DFT results

| formula | symmetry | system | method | remark | result |
|---|---|---|---|---|---|
| (100)-oriented W2CoPtP2 surface | Pmn2_1, #31 | thickness t = 7.9 Å | GGA-PBE | - | mean distance to the closest neighbouring atom 2.334 Å; film thickness t from the outermost nuclear positions 6.582 Å; shortest nearest-neighbor distance 2.185 Å |
| Mg4SiGe | P4/mmm | - | PET-OMat-S (machine-learned potential) | - | bulk elastic modulus 60 GPa |
| (11-20)-oriented AlGaAs2 surface | P3m1, #156 | thickness t = 8.0 Å | HSE06@PBE | - | calculated bandgap energy 2.06 eV |
| SnSi4C5 | I-4m2 | neutral Si-on-C antisite (site 3 of 3), 50-atom cell | r²SCAN | - | average outward breathing displacement of the defect's nearest neighbours 0.254 Å; greatest distance moved by any host atom 0.271 Å |
| (111)-oriented tellurium surface | Pm-3m, #221 | thickness t = 10.9 Å | GGA-PBEsol | doubtful | N(E) within ~0.2 eV of EF 0.161 states/eV per atom |
| W3SeS5 | - | 2D form | LDA | - | largest normal-mode wavenumber at the simulation cell's Brillouin-zone center 433.2 cm-1 |
| (010)-oriented TiGeSi surface | Fdd2, #43 | thickness t = 4.3 Å | GGA-PBE | - | workfunction 4.04 eV |
| (100)-oriented ThMn2Ge2 surface | I4/mmm, #139 | thickness t = 8.0 Å | GGA-PBEsol | - | magnetization M 0.81 μB per atom |